Task: estimate the r²SCAN result for Ga on Ti's site in amorphous Ru50Ti50 (mean over sites) (remark: not checked against measurements; a learned potential made the glass; only 1 site gave a value; sites were chosen for an easy hop of the host's atom).
Answer: binding energy to a neighboring Ti vacancy (positive = attractive) 0.12 eV and jump barrier into an adjacent titanium vacancy 1.04 eV

Q: What does RPBE on r2SCAN geometries give for substitutional silver on an titanium site in a-Ti47N33O20 (average over sites) (remark: not checked against measurements; a learned potential made the glass; some hops don't start from their lowest state; some hops differ from the host atom's; only 2 sites gave a value; sites were chosen for an easy hop of the host's atom)?
A: The binding energy to a neighboring Ti vacancy (positive = attractive) is -0.24 eV.

Task: estimate the PBEsol on r2SCAN geometries result for substitutional gallium on an titanium site in a-Ti38B25N37 (average over sites) (remark: not checked against measurements; a learned potential made the glass; sites were chosen for an easy hop of the host's atom).
Answer: binding energy to a neighboring Ti vacancy (positive = attractive) 0.02 eV

Q: What does PBEsol on r2SCAN geometries give for substitutional antimony on an titanium site in a-Ti42Si8N50 (average over sites) (remark: not checked against measurements; a learned potential made the glass; some hops differ from the host atom's; sites were chosen for an easy hop of the host's atom)?
A: The binding energy to a neighboring Ti vacancy (positive = attractive) is 0.37 eV.